| compound | case | functional | remark | result |
|---|---|---|---|---|
| the first transition state in the aqueous cleavage of the Si-N bond of SiF-NH at a corner of the cage Si4(NH)6, whose other corners bear H (a cluster model of silicon nitride) by H3PO4 | 3 further explicit waters, etchant at 1 mol/L, associative path; at this point: Si-O forms | ωB97M-V/SMD//B3LYP-D4 | - | Si–N(leaving group) Wiberg bond index 0.80; intrinsic atomic orbital (IAO) charge on the Si center 1.84 e; intrinsic atomic orbital (IAO) charge of the departing nitrogen -1.20 e; WBI of the forming Si–O bond 0.12 |
| the reactant complex of the gas-phase ligand exchange RhCl(PF3)2 + SiH3N(CH3)2 → Rh(N(CH3)2)(PF3)2 + SiH3Cl | singlet | ωB97X-D3(BJ) | - | r(Si–Cl) for the bond made in the reaction 3.06 angstrom; Si-Cl MBO (bond formed on reaction) 0.10 |
| β-Si₃N₄(0001) surface with 6.0 NH₂ and 6.0 NH groups per nm² | surface N atom (bonded to H and Si, and to Si of the adsorbate; level with the adsorbate-free surface's top heavy atom) beside the adsorbed product of the step N-H* + N-Si(SiCl3)Cl2* → (N)2Si(SiCl3)Cl* + HCl (earlier: Si2Cl6 binds at N-H and loses Cl as HCl; SiCl3 = trichlorosilyl), θ = 0.67 nm⁻² | HSE06 ΔSCF on r2SCAN+rVV10 geometries | its lab check passed, but had no case like this; the product may have lower forms | N 1s core ionization energy (relative to the vacuum level of the surface with no adsorbate, calibrated using one experimental peak) 401.46 eV; N 1s CLS relative to the substrate component 1.03 eV |
| the reaction Ir(CH2CHCH2)* + O* → Ir(CH2CCH2)* + OH* on Ir(211) | - | harmonic transition-state theory on RPBE//rev-vdW-DF2 | - | log10 of the forward rate coefficient in s⁻¹ per surface site at 200 °C, for unit coverages of the reactants -7.2; log10 of the forward rate coefficient in s⁻¹ per surface site at 300 °C, for unit coverages of the reactants -3.7; log10 of the forward rate coefficient in s⁻¹ per surface site at 400 °C, for unit coverages of the reactants -1.2; base-10 logarithm of the per-site reverse rate constant in s⁻¹ at 300 °C and unit coverages -1.6 |
| fully strained (unrelaxed in-plane) epitaxial Rh layer on Nb(100) | 2-ML overlayer | r2SCAN+rVV10 | - | work function, φ 4.70 eV; nearest-neighbor distance from the first layer to substrate Nb 2.70 angstrom; QTAIM (Bader) charge per atom of the first layer -0.62 e; top-layer spin magnetic moment per atom (Hirshfeld, absolute value) 0.00 μ_B; top-layer εd relative to EF -1.60 eV |
| reaction of SnCl₂ with HCOOH to form Sn(HCOO)Cl and HCl in the gas phase | - | PBE0-D3(BJ)//ωB97X-D3(BJ) | the same calculation in ωB97M-V missed its lab check on activation energies; the saddle lies below the separated products | activation enthalpy ΔH‡ at 298 K for the singlet pathway from isolated reactants 0.6 kJ/mol |
| gas-phase dissociative electron attachment e⁻ + GeMeCl2 → GeMeCl⁻ + Cl | - | r2SCAN-D4//ωB97X-D3(BJ) | not checked against measurements | 0 K thermochemical limit for the reaction 1.71 eV |
| ordinary-density a-SiO₂ constructed with a bond-switching algorithm | reaction Si-O + NH3 → Si-NH2 + H-O of one molecule with one Si-O bond, saddle-point geometry for one typical bond, originally r(Si–O) = 1.61 Å, θ(Si–O–Si) = 146°, CN(attacked Si) = 4 O, CN(leaving O) = 2 Si | r2SCAN+rVV10 | the glass is a bond-switching model | Bader effective charge of the Si being attacked 3.22 e; net atomic charge of the leaving O from Bader analysis -1.50 e; net atomic charge of the molecule's N from Bader analysis -1.54 e; QTAIM charge of the transferred H atom 0.60 e |
| amorphous oxide with a metal composition of In:Ga:Zn = 1:3:2 | O atom (bonded to 1 Ga and 2 Zn at 1.81 to 1.88 Å), undefected host, quenched structure no. 4 | r2SCAN with semicore states | such values missed their lab check; a learned potential made the glass | ¹⁷O quadrupolar coupling constant C_Q 4.98 MHz |
| the gas-phase reaction Hf(CH3O)3Cp + Si(OH)2(OSiH3)2 → Hf(OSi(OH)(OSiH3)2)(CH3O)3 + CpH | second reactant: a molecular model of a geminal silanol; surface modeled: silica | PBE0-D3(BJ)//ωB97X-D3(BJ) | not checked against measurements | heat of reaction ΔH at 298 K -18.5 kJ/mol |
| CHCCHCHC adsorbed on Al-terminated θ-CuAl2(001) | - | rev-vdW-DF2 | this method missed its lab check | reaction energy of formation from gaseous CH₄ and gaseous H₂ 5.71 eV |
| clean Mo(110) | full inhibitor layer of hexafluoroacetylacetone (enol) (bound by Hhfac → C5HO2F6* + ½ H2), supercell area 1.54 nm², surface density 2.6 molecules per nm² | r2SCAN+rVV10 | this method missed its lab check on layers' densities and losses | mean ΔEr per molecule -3.83 eV; reaction energy of re-inserting the least stable molecule into the layer -2.89 eV |